First-principles data

At the GGA-PBEsol level, Lu₄Ag₂LiCuS₈ (space group Cm) shows a mean nearest-neighbour (NN) distance of copper for a coordination number of 4 of 2.348 Å and a mean nearest-neighbour (NN) distance of lithium for a coordination number of 4 of 2.403 Å.